Calculated properties

We ran derived from AMSET without the carriers' screening of phonons (r2SCAN's bands fitted to HSE06's, with spin-orbit coupling), and from the phonons' Boltzmann equation (r2SCAN+rVV10) on Cd4TeSeS2 [I-42m, #121] and found that its zT_max (n-type, 300 K, calculated κ_lat) is 0.0178.

When Sr3DyRhO6 [R-3c] is calculated with r2SCAN+rVV10, the volume per atom is 14.0 Å^3/atom.

When ScTi2N2 [Immm, #71] is calculated with r2SCAN meta-GGA, the bulk modulus B is 181 GPa.

When Ni2Mn3O8 [C2/m, #12] is calculated with HSE06, on the structure from r2SCAN+U, of the electrons alone, at long wavelengths, the Δn is 0.382 and the refr. index is 2.486.

We ran r2SCAN+rVV10, with independent particles on MgZrBi [P4/nmm, #129] and found that its 193 nm k value of the film is 2.29, its n (film, λ = 193 nm) is 1.07 and its absorber thickness for OD = 3 at λ = 193 nm is 49 nm.

When Hf3ZrBN3 [R3m, #160] (spin-orbit: if heavy) is calculated with the bands' velocities (r2SCAN, with PBEsol's spin-orbit correction), the bare plasma frequency from the r2SCAN functional, after any correction for spin-orbit effects is 4.91 eV.

When Cu2ZnSiTe2Se2 [Fmm2] is calculated with r2SCAN+rVV10, the lattice thermal conductivity along the most conductive direction at 300 K (BTE, r2SCAN) is 6.55 W/(m·K).

When CuCd3 [P4_2/mnm, #136] is calculated with r2SCAN meta-GGA, the bulk modulus B is 69 GPa.

We ran r2SCAN+rVV10 on Cs2SnTe4 [Pnma] and found that its formation enthalpy is -0.78 eV/atom.

We ran r2SCAN meta-GGA on YNiIn [P-62m, #189] and found that its formation enthalpy is -0.55 eV/atom.

We ran r2SCAN+rVV10 on Cd5OS4 [I-4, #82] (temperature: 300) and found that its c-axis phonon thermal conductivity κph at T = 300 K (Boltzmann transport equation, r²SCAN meta-GGA) is 4.24 W/(m·K).

We ran DFT (PBEsol) on KSmB12 [Fm-3m, #225] and found that its volume per atom is 10.2 Å^3/atom.